Al3Pt2Ta (P4/mmm, No. 123); PET-OMat-S (machine-learned potential); bulk modulus: 170 GPa
Na2AgCl3 (P-3m1, No. 164); r2SCAN meta-GGA; bulk modulus: 34 GPa